Calculated properties

NaLiSi4N6 [Cm]; DFT-LDA (remark: doubtful: it includes the strain energy of another functional's geometry); energy of mixing from NaSi2N3 and LiSi2N3 in the Cmc21 structure: 12.41 meV/atom